Calculated properties

DD-PBE0 on HSE06 geometries run on sapphire (Al2O3), Se_O, charge state +1, total spin 1/2, approximate point group C2 (remark: this charge is never the stable one) finished: combined contribution of all aluminum atoms to the net spin magnetisation = 0.05 electrons, combined contribution of all oxygen atoms to the net spin magnetisation = 0.33 electrons, combined contribution of all selenium atoms to the net spin magnetisation = 0.62 electrons
TASK run on Si on C's site near the interface of SiO2 on 4H-SiC(1-100), 1.9 Å into the 4H-SiC from interface 1, at a site bonded to 4 Si (remark: one site in one model; shallow levels aren't counted) finished: stable charge state at the VBM of 4H-SiC = 1 e, thermodynamically stable charge state with the Fermi level at the 4H-SiC CBM = 0.00 e
r2SCAN on r2SCAN+rVV10 geometries run on α-cristobalite SiO2(101) with 4.9 Q³ silanols/nm², intact adsorbed Pd(acac)2, θ = 0.61 nm⁻² finished: vacuum level with the adsorbate relative to that of the adsorbate-free surface = -0.73 eV
HSE06 on r2SCAN geometries run on amorphous In-Ga-Zn oxide (In:Ga:Zn = 1:4:1), O atom (bonded to 1 In and 2 Ga at 1.84 to 2.11 Å), defect-free, quenched sample 4 (remark: such values missed their lab check; a learned potential made the glass) finished: NQCC C_Q for ¹⁷O = 6.42 MHz
hybrid DFT (HSE06) run on cubic Y2O3 (space group Ia-3), Co on Y's site, charge +2, spin 3, on the Y site with 6 O at a mean 2.28 Å, about C1 symmetry, nucleus: O with 4 Y at 2.20 to 2.37 Å, 5.39 Å from the atom with the most spin (remark: a lower, rearranged state exists) finished: isotropic ¹⁷O HFCC = -1.98 MHz, ¹⁷O anisotropic HFCC A_aniso (A∥ = A_iso + 2A_aniso) = -1.73 MHz, ¹⁷O NQCC = 0.94 MHz, η = 0.69, spin density integrated over the atom's Voronoi cell = 0.059 electrons, s-projected spin magnetization within the atom's PAW sphere = 0.002 electrons
TASK on r2SCAN geometries run on crystalline silicon (Fd-3m) doped to 1.5×10²¹ cm⁻³ with substitutional titanium (3.12 atomic percent), neutral dopants in a periodic supercell, undoped r2SCAN lattice parameters, without SOC (remark: not checked against measurements) finished: ΔE_C on doping, lowest sublevel of the split edge = -0.198 eV, lowest-sublevel spectral weight of the split conduction band minimum (CBM) = 52 %, dopant-induced shift of the second-lowest CBM sublevel = 0.361 eV, CB-edge spectral weight in the 2nd-lowest split level = 23 %, energy shift upon doping of the third-lowest level of the split conduction band minimum = 0.746 eV, spectral weight of the third-lowest split conduction-band-edge level = 14 %
DFT (r2SCAN) run on monoclinic HfO2 (space group P21/c, #14), nearest-neighbor Ba_Hf–S_O pair, charge state -2, at the O site coordinated by 3 Hf at 2.04–2.14 Å (remark: such values missed their lab check) finished: O 1s initial-state CLS (binding-energy scale, perfect-crystal reference) of one atom at a distance of 3.6 Å from the defect centre = -0.75 eV, O 1s initial-state CLS (binding-energy scale, perfect-crystal reference) of one atom at a distance of 3.7 Å from the defect centre = -0.86 eV, O 1s initial-state CLS (binding-energy scale, perfect-crystal reference) of one atom at a distance of 3.8 Å from the defect centre = -0.32 eV, O 1s initial-state CLS (binding-energy scale, perfect-crystal reference) of one atom at a distance of 4.0 Å from the defect centre = -0.61 eV, O 1s initial-state CLS (binding-energy scale, perfect-crystal reference) of one atom at a distance of 4.4 Å from the defect centre = -0.66 eV, O 1s initial-state CLS (binding-energy scale, perfect-crystal reference) of one atom at a distance of 5.4 Å from the defect centre = -0.62 eV
ωB97M-V/SMD//B3LYP-D4 run on the third transition state in the aqueous cleavage of the Si-O bond of Si(OSiH3)(OH)2-OSiH3 (a cluster model of SiO2) by H3PO4, 1 further explicit water, etchant at 1 mol/L, associative path; at this point: Si-O breaks finished: WBI(Si–O_leaving) = 0.21, IAO net charge q(Si) of the central atom = 1.91 e, net atomic charge of the leaving O from IAO population analysis = -0.87 e
rev-vdW-DF2 run on AlH2(dmap) adsorbed on Ni(111), dmap: 1-dimethylamino-2-propoxide (remark: some starts fell apart, so it may be short-lived) finished: ΔZPVE on adsorption = -0.04 eV, net adsorbate charge (Bader partitioning of the electron density) = 0.61 e, adsorbate-induced work function change, one adsorbate per 0.85 nm² = -1.35 eV, largest harmonic frequency of the adsorbed species = 3048 cm-1
optB88-vdW//rev-vdW-DF2 run on atomic Cl adsorbed on Al/Cu-terminated θ-CuAl2(101) (remark: the same calculation in rev-vdW-DF2 missed its lab check) finished: adsorbate binding energy (negative = attractive) = -3.81 eV, formation energy referenced to gas-phase HCl and H2 = -1.61 eV
harmonic transition-state theory on rev-vdW-DF2 run on breakdown of HCOOH* into HCO* and OH* on an Ir(211) surface carrying a preadsorbed F layer of 12.8 atoms per nm², simulation cell of 1.09 nm² in the surface plane (remark: this method missed its lab check on clean surfaces' barriers; the layer rearranges into a higher form than its reference, and a lower one may exist; the barrier may be too high, as the path starts above the reactants' lowest state) finished: log10 k_b (s⁻¹ per site, unit coverages) at 300 °C = 5.5
HSE06 ΔSCF on r2SCAN geometries run on a-Ga-Zn-O (cation ratio Ga:Zn = 1:1), O atom (of a hydroxyl; neighbours Ga at 1.89 Å (which has 4 O), Zn at 2.01 Å (4 O), Zn at 2.25 Å (4 O); H at 1.011 Å; 1.01 Å from the defect) at interstitial H (charge +1; as a hydroxyl; nearest metals Ga at 2.3 Å, Zn at 2.4 Å, Zn at 2.5 Å, Ga at 2.7 Å and Ga at 2.8 Å) (remark: a learned potential made the glass; without the cell's charged background, about 0.2 eV higher per unit of positive charge) finished: O 1s BE shift vs. mean O BE of the defect-free film = 1.54 eV
DFT-PBEsol run on lone Sb adatom on stepped Ti(0001) at the B step (triangular microfacet) (remark: the same calculation in r2SCAN+rVV10 missed its lab check on barriers) finished: E_a for hopping along the step foot = 0.194 eV, E_hop for descent over the step (from the upper edge) = 0.747 eV, exchange barrier for interlayer transport down the step, measured from the upper-edge site = 0.006 eV
r2SCAN ΔSCF run on amorphous InGaZnO4 of low density (5.24 g/cm³), In atom (with a share of the trapped electrons; neighbours O at 2.14, 2.14, 2.14 and 2.61 Å; nearest metal In at 2.86 Å; 1.62 Å from the defect) at an O vacancy with one H 2.6 Å away (charge -1; as H on metal; the missing O was bonded to 2 In and 2 Zn; the metals nearest to the vacant site are In at 1.6 Å, In at 2.0 Å, Zn at 2.2 Å, Zn at 2.3 Å and Ga at 3.4 Å) (remark: not checked against measurements; a learned potential made the glass; metals trap two of the electrons, and in HSE06 such forms are almost never as stable as charge +1; without the cell's charged background, about 0.2 eV higher per unit of positive charge) finished: In 3d BE shift vs. mean In BE of the defect-free film = -0.79 eV
r2SCAN on HSE06 geometries run on C (space group Fd-3m, #227), Be_C, charge 0, spin 1, about Cs symmetry, nucleus: C with 4 C at 1.54 Å, 4.45 Å from the atom with the most spin, mean of 2 alike (remark: in a test radical the isotropic part was over 25% off the all-electron value) finished: isotropic ¹³C hyperfine coupling constant = 4.56 MHz, ¹³C anisotropic hyperfine parameter b (A∥ = a + 2b) = 1.44 MHz
DFT-PBEsol run on (110)-oriented silicon with hydrogen surface termination outside the reaction site, band of the Si-H stretch of SiH bonded to three Si (2 modes per cell) beside the reacting site before the step Ge2H6(g) → GeH3* + GeH3* (at two bonded surface atoms (bare Si and bare Ge)), lateral cell size 1.3 nm² (remark: not checked against measurements) finished: per-cell infrared absorption intensity for light polarized normal to the surface = 16 km/mol
DFT (r2SCAN) run on CoAl (space group Pm-3m), under a constant hydrostatic tension of 2 GPa, in tension along [111], other stresses relaxed, stress and strain counted from the hydrostatic state (remark: run without spin, though a magnetic state lies lower at the highest stress) finished: true tensile stress at 30% strain = 31.8 GPa, true tensile stress at 32.5% strain = 31.2 GPa
HISS run on GaP, Zr_Ga, total spin moment of 0 μB in the +1 charge state and 1 μB in the 0 charge state (remark: such values missed their lab check) finished: E(q = +1, R_eq of q = 0) − E(q = +1, R_eq of q = +1) = 0.12 eV, Huang–Rhys factor on the q = +1 potential energy surface, starting from the q = 0 structure = 4.4, effective mode energy in charge state +1, one-dimensional +1/0 configuration coordinate = 25 meV, E(q = 0, R_eq of q = +1) − E(q = 0, R_eq of q = 0) = 0.12 eV, Huang–Rhys factor on the q = 0 potential energy surface, starting from the q = +1 structure = 4.3, effective mode energy in charge state 0, one-dimensional +1/0 configuration coordinate = 25 meV
DFT (r2SCAN) run on Al3Ta (space group I4/mmm, #139), D022, uniaxial [100] tension under a fixed hydrostatic pressure of 4 GPa, all other stress components relaxed, stress and strain taken as increments from the hydrostatic state (remark: past the first instability in r2SCAN) finished: transverse strain ε_[010] under an applied tensile strain of 13.8% = -5.6 %, transverse strain ε_[010] under an applied tensile strain of 14.6% = -6.2 %, transverse strain ε_[010] under an applied tensile strain of 15% = -6.7 %, transverse strain ε_[010] under an applied tensile strain of 15.6% = -7.4 %, transverse strain ε_[010] under an applied tensile strain of 16.2% = -9.7 %, transverse strain ε_[010] under an applied tensile strain of 17.5% = -19.2 %
ωB97M-V/SMD//B3LYP-D4 run on the aqueous cleavage of the Si-O bond of SiF3-OAl(OH)3⁻ (a cluster model of a silicate of Al) by water (helped by H3PO4), 3 further explicit waters, etchant at 1 mol/L, associative path (remark: this method missed its lab check; in ωB97M-V/SMD it lies below a neighboring minimum, so is no barrier from that side; includes the metal's uptake of water; the metal may hold too few waters; forms with a further bridge, which can be much lower, were left out) finished: Gibbs free energy change at 25 °C from the separated reactants to transition state 4 (H-transfer step) = -6.7 kJ mol⁻¹
DFT (r2SCAN) run on rhombohedral perovskite AlLaO3, nearest-neighbor Mg_Al–V_O pair, charge -1, atom: O with 1 Al at 1.85 Å, 1 Mg at 2.01 Å and 4 La at 2.48 to 2.84 Å, 2.0 Å from the defect (remark: the vacancy's electrons may be shared out unevenly) finished: ground-state Bader charge of O = -1.52 e, Bader charge difference Δq of O (defective minus pristine crystal) = 0.03 e
r2SCAN+rVV10 run on Ge(100)-(2×1), with one I on each dimer atom, etch step (*Ge)2(*GeI)GeI + H2O(g) → (*Ge)2GeI(OH) + *GeHI (H2O breaking the Ge-Ge dimer bond), 1.28 nm² cell finished: interatomic Ge-O distance in the activated complex (bond made by the reaction) = 1.88 angstrom, interatomic Ge-H distance in the activated complex (bond made by the reaction) = 1.70 angstrom, interatomic O-H distance in the activated complex (bond cleaved by the reaction) = 1.25 angstrom, Ge-Ge interatomic distance at the saddle point, a bond the reaction breaks = 3.63 angstrom, lower bound on the barrier's imaginary frequency along the reaction coordinate at the transition state = 779 cm-1
RPBE run on B diffusion along the Σ3 (110) twist grain boundary in bcc Mo (remark: the same calculation in r2SCAN missed its lab check) finished: activation energy for diffusion along [1-12] (including any defect formation energy) = 1.58 eV, activation energy for diffusion along [1-1-1] (including any defect formation energy) = 1.82 eV, activation energy in the easiest direction minus the bulk value = 0.38 eV, difference between grain-boundary and bulk activation energies plus segregation energy (lowest-barrier direction) = -0.79 eV
harmonic transition-state theory on rev-vdW-DF2 run on surface reaction SiH4* → SiH3* + H* on silicon-terminated tetragonal MoSi2(112) precovered with 1.8 C6H6/nm², simulation cell of 1.65 nm² in the surface plane (remark: this method missed its lab check on clean surfaces' barriers; an adsorbed state may be short-lived) finished: log10 k_b (s⁻¹ per site, unit coverages) at 300 °C = 3.7
optB88-vdW//rev-vdW-DF2 run on the reaction Rh(hfac)(CO)2* → Rh(hfac)(CO)* + CO* on Rh(111) precovered with 5.7 NH per nm², 1.57 nm² cell, hfac: hexafluoroacetylacetonate (remark: the same calculation in rev-vdW-DF2 missed its lab check on clean surfaces' barriers) finished: activation energy from the adsorbed reactant = 0.36 eV, transition-state energy referenced to the vapor-phase reactant = -2.58 eV, transition-state energy relative to that on the clean surface, both referenced to the gas phase = 0.46 eV
RPBE//rev-vdW-DF2 run on reaction TiCl4(g) + 11/2 SiH4(g) → TiSi2(s) + 1/2 SiCl2(g) + 3 SiH3Cl(g) + 13/2 H2(g) (remark: this method missed its lab check, putting depositions too far uphill) finished: ZPE-uncorrected reaction energy (electronic energies only) = 1.01 eV, Gibbs free energy of reaction at 200 °C and 1 bar partial pressure of each gas = -1.01 eV, Gibbs free energy of reaction at 300 °C and 1 bar partial pressure of each gas = -1.39 eV, Gibbs free energy of reaction at 400 °C and 1 bar partial pressure of each gas = -1.79 eV
hybrid DFT (HSE06) run on β-Si3N4, nearest-neighbor Hf_Si–O_N pair, q = 0, S = 1/2, 3-fold coordinated N site with a mean Si–N distance of 1.73 Å, approximate Cs symmetry (remark: this charge is never the stable one) finished: combined contribution of all hafnium atoms to the net spin magnetisation = 0.47 electrons, combined contribution of all nitrogen atoms to the net spin magnetisation = 0.26 electrons, combined contribution of all oxygen atoms to the net spin magnetisation = 0.03 electrons, combined contribution of all silicon atoms to the net spin magnetisation = 0.24 electrons
B3LYP-D4/C-PCM run on third intermediate in the aqueous cleavage of the Ge-Ge bond of Ge(OH)-Ge at a corner of a ten-atom cage cut from germanium and capped with H, as on a (111) face (a cluster model of germanium) by water, 3 further explicit waters, in pure water, associative path; at this point: with the bond broken and a new group on the center finished: interatomic distance r(Ge-Ge) for the bond to the departing group = 4.176 angstrom
PBE0-D3(BJ)//ωB97X-D3(BJ) run on gas-phase dissociative electron attachment e⁻ + Cu(thd)2 → Cu(thd)⁻ + thd, thd: 2,2,6,6-tetramethyl-3,5-heptanedionato (remark: not checked against measurements) finished: 0 K thermochemical limit for the reaction = 2.86 eV
hybrid DFT (HSE06) run on missing oxygen atom in amorphous In-Ga-Mg oxide with In, Ga and Mg in the atomic ratio 1:1:1, site-averaged value (remark: a learned potential made the glass; not checked against measurements; the RPA puts such levels lower in energy; at some sites another trap is over 1 eV lower) finished: transition level (+2/0) below E_c = 0.33 eV, energy of the conduction band minimum relative to the (+2/0) transition level, after any downhill hop at each charge = 0.21 eV, +2/0 charge transition level below the conduction-band edge, without any site change between charge states = 0.46 eV
r2SCAN+rVV10 run on fluorinated silicate glass (SiOF) containing 7 at.% F (Si36F8O68 cell), reaction Si-O + HBr → Si-Br + H-O of one molecule with one Si-O bond, transition structure for scission of a representative 1.62 Å bond in a 150° Si–O–Si bridge, target Si bound to 4 O, departing O to 2 Si (remark: the glass is a bond-switching model) finished: Si···O separation of the attacked centre and the leaving atom = 2.20 angstrom, Si···Br separation of the attacked centre and the guest molecule's Br = 2.37 angstrom, Br(molecule)–H(transferred) distance = 2.33 angstrom, distance of the transferred hydrogen atom from the leaving oxygen atom = 0.98 angstrom
transition-state theory on HSE06-D3(BJ)//r2SCAN+rVV10 run on anatase TiO2(001) ALD starting surface with 4.7 terminal hydroxyls (OH) per nm², reaction O-Ti(NMe2)3* → O-TiH(NMe2)2* + MeN=CH2 (β-hydride elimination; following O-H* + Ti(NMe2)4 → O-Ti(NMe2)3* + HNMe2; the grafted Ti is bonded to one O of the surface), 1.28 nm² slab cell (remark: not checked against measurements; the products lie above the transition state; the saddle may be that of another motion; the starting surface has a lower form) finished: log10 of k in 1/s for the activated step at a temperature of 100 °C = -15.6, log10 of k in 1/s for the activated step at a temperature of 200 °C = -9.6, log10 of k in 1/s for the activated step at a temperature of 300 °C = -5.6, log10 of k in 1/s for the activated step at a temperature of 400 °C = -2.8